Simulation summary

## 2×1-reconstructed clean Si(001), reaction PCl3(g) → PCl2* + Cl* (dissociative adsorption; the two halves go to opposite ends of two neighbouring dimers) at whichever two nearby dimer atoms give the lowest path (bare Si and bare Si), 2.36 nm² cell
r2SCAN+rVV10 results
length of the newly formed P-Si bond in the product: 2.42 angstrom
length of the newly formed Cl-Si bond in the product: 2.08 angstrom